Computed values

According to PET-OMAD-S (machine-learned potential), SrCaN4 [C2] has a lowest optical phonon at the zone centre (negative if imaginary) of 138.8 cm⁻¹.
At the r2SCAN+D3(BJ) level, C20H14N2O8 [P-1, No. 2] shows a lowest optical phonon at the zone centre (negative if imaginary) of 42.34 cm⁻¹.
At the GGA-PBEsol level, TiTcPtAl [F-43m] shows a lowest optical phonon at the zone centre (negative if imaginary) of 201.2 cm⁻¹.
At the PET-OMat-S (machine-learned potential) level, W2RuCo [P4/mmm, No. 123] shows a lowest optical phonon at the zone centre (negative if imaginary) of 81.67 cm⁻¹.
According to PET-OMAD-S (machine-learned potential), Cd3SeTe2 [I4/mmm, No. 139] has a lowest optical phonon at the zone centre (negative if imaginary) of 11.26 cm⁻¹.
According to GGA-PBEsol, Ag2SnTiTe4 [Fmm2] has a lowest optical phonon at the zone centre (negative if imaginary) of 18.92 cm⁻¹.
According to PET-OMat-S (machine-learned potential), Y2MnZn4Ga3 [P-4m2] has a lowest optical phonon at the zone centre (negative if imaginary) of 64.46 cm⁻¹.
At the rVV10 level, C7H3F2As [P21/m, No. 11] shows a lowest optical phonon at the zone centre (negative if imaginary) of 26.95 cm⁻¹.
At the MACE-MPA-0 (machine-learned potential) level, Sc4AsS3 [I4/mmm, No. 139] shows a lowest optical phonon at the zone centre (negative if imaginary) of 101.1 cm⁻¹.
According to PET-OMat-S (machine-learned potential), ZrTi3Si2 [Fmm2] has a lowest optical phonon at the zone centre (negative if imaginary) of 150.9 cm⁻¹.
According to MACE-MPA-0 (machine-learned potential), Zr3Fe2Cu [P4/mmm, No. 123] has a lowest optical phonon at the zone centre (negative if imaginary) of 54.12 cm⁻¹.
At the r2SCAN meta-GGA level, SrGaSiH [P3m1, No. 156] (under biaxial strain of -1.2% in the (10-10) plane) shows a lowest optical phonon at the zone centre (negative if imaginary) of 131.4 cm⁻¹.
According to GGA-PBEsol, NaLiZnTe2 [P3m1, No. 156] has a lowest optical phonon at the zone centre (negative if imaginary) of 51.99 cm⁻¹.
According to PET-MAD-S 1.6+D3(BJ) (machine-learned potential), CuAl2PS2 [I-4m2] has a lowest optical phonon at the zone centre (negative if imaginary) of 86.76 cm⁻¹.
At the DFT-LDA level, CoNi3Cu4 [P-4m2, No. 115] shows a lowest optical phonon at the zone centre (negative if imaginary) of 144.5 cm⁻¹.
At the GGA-PBEsol level, InGa3AlSb5 [Cm, No. 8] (remark: doubtful: it relaxed to a cell whose proportions differ from the given one's by over 8%) shows a lowest optical phonon at the zone centre (negative if imaginary) of 29.22 cm⁻¹.
According to PET-OMat-S (machine-learned potential), InGa2TiP4 [P-42m, No. 111] has a lowest optical phonon at the zone centre (negative if imaginary) of 68.99 cm⁻¹.
According to PET-MAD-S 1.6+D3(BJ) (machine-learned potential), SiCl3At [Pmn21, No. 31] has a lowest optical phonon at the zone centre (negative if imaginary) of 15.63 cm⁻¹.
According to GGA-PBEsol, mercury(II) metavanadate [Amm2, No. 38] has a lowest optical phonon at the zone centre (negative if imaginary) of 31.51 cm⁻¹.
According to MACE-MPA-0 (machine-learned potential), AuAg2SnBi [P3m1] has a lowest optical phonon at the zone centre (negative if imaginary) of 55.02 cm⁻¹.
According to MACE-MPA-0 (machine-learned potential), BaSr2MgAs2O [I4mm, No. 107] has a lowest optical phonon at the zone centre (negative if imaginary) of -114.0 cm⁻¹.
At the PET-MAD-S 1.6+D3(BJ) (machine-learned potential) level, CuIn3P2Te2 [P-4m2] shows a lowest optical phonon at the zone centre (negative if imaginary) of 46.69 cm⁻¹.
According to PET-OMat-S (machine-learned potential), Cu5Co2Ni5 [C2/m, No. 12] has a lowest optical phonon at the zone centre (negative if imaginary) of 134.9 cm⁻¹.
According to r2SCAN meta-GGA, MgHg3Se3Te [P3m1] has a lowest optical phonon at the zone centre (negative if imaginary) of 16.58 cm⁻¹.
At the GGA-PBEsol level, Cs2CdGeO4 [I-4, No. 82] shows a lowest optical phonon at the zone centre (negative if imaginary) of 51.64 cm⁻¹, a mean electronic relative permittivity of 3.656, a long-wavelength refractive index (mean over directions) of 1.912 and a birefringence (extraordinary less ordinary index) of -0.043.
At the EAM (force field) level, Co2Ni3Al4 [Pmmm] (remark: doubtful: it relaxed to a cell whose proportions differ from the given one's by over 8%) shows a lowest optical phonon at the zone centre (negative if imaginary) of -46.15 cm⁻¹.
At the PET-OMat-S (machine-learned potential) level, Sc2In3Ga2N7 [I4mm] shows a lowest optical phonon at the zone centre (negative if imaginary) of -174.0 cm⁻¹.
According to PET-OMat-S (machine-learned potential), NiGaSe2 [P-4m2, No. 115] has a lowest optical phonon at the zone centre (negative if imaginary) of 70.29 cm⁻¹.
According to r2SCAN meta-GGA, yttrium tantalate [P-4m2, No. 115] (7.5 GPa) has a lowest optical phonon at the zone centre (negative if imaginary) of -158.4 cm⁻¹.
At the GGA-PBEsol level, ZnAl4Sb4S [R3m, No. 160] shows a lowest optical phonon at the zone centre (negative if imaginary) of 36.85 cm⁻¹.
At the MACE-MPA-0 (machine-learned potential) level, Hg3ZnSe3Te [Pmm2, No. 25] shows a lowest optical phonon at the zone centre (negative if imaginary) of 15.73 cm⁻¹.
At the SevenNet-l3i5 (machine-learned potential) level, CoNi5Te8 [F-43m, No. 216] shows a lowest optical phonon at the zone centre (negative if imaginary) of 48.89 cm⁻¹.